Calculated properties

crystal; symmetry; functional; density of states within about 0.4 eV of the Fermi level [states/eV per atom]
Ba2SrRu3O9; No. 166; LDA; 0.597
MoNbAs3; C2/m; r2SCAN+SOC; 0.445